DFT results

Formula, Space group, System, Theory, Remark, ¹H HFC Axx (principal value of smallest magnitude) [MHz], Intermediate-magnitude principal value of the ¹H hyperfine tensor [MHz], Strongest principal component of the ¹H hyperfine interaction [MHz]
cubic Y2O3, Ia-3, "Ge on Y's site next to interstitial H, charge -1, spin 1/2, on the Y site with 6 O at a mean 2.28 Å, about C1 symmetry, nucleus: H with 1 O at 0.99 Å and 2 Y at 2.65 to 2.75 Å, part of the defect, 2.24 Å from the atom with the most spin", HSE06, this charge is never the stable one, -20.7, -21.3, 29.5